Computed values

1. bare monoclinic HfO2(001), C atom (bonded to 2 H, O and C; one of 4 alike) of intact adsorbed Si(OEt)4, coverage 0.95 per nm²: PBEsol ΔSCF on r2SCAN+rVV10 geometries (remark: not checked against measurements; the surface is metastable, as it has a lower form; partly dissociated, with a bond stretched by over 18%; at best metastable, as a reacted form is lower) ΔEB(C 1s) relative to gas-phase tetraethyl orthosilicate (C bonded to 2 H, O and C) -0.09 eV
2. β-Si3N4 (0001) surface holding 6.0 F atoms and 6.0 NH species per nm², C atom (in C6H18N3Zr; bonded to 3 H and N; one of 6 alike) of reacted Zr(NMe2)4 (split into C6H18FN3Zr (with F from the slab, with no bond to the surface) and C2H6N (on Si)), coverage = 0.67/nm2: r2SCAN ΔSCF on r2SCAN+rVV10 geometries (remark: not checked against measurements; other products may be lower) C 1s core-level binding-energy shift relative to C bonded to 3 H and N in gaseous Zr(NMe2)4, averaged over 8 such atoms 0.07 eV, initial-state part of the C 1s shift (relative to C bonded to 3 H and N in gaseous Zr(NMe2)4, a mean over 8 such atoms) 0.83 eV, final-state (screening) component of the C 1s core-level shift relative to C bonded to 3 H and one N neighbour in gaseous tetrakis(dimethylamido)zirconium, averaged over 8 such atoms -0.76 eV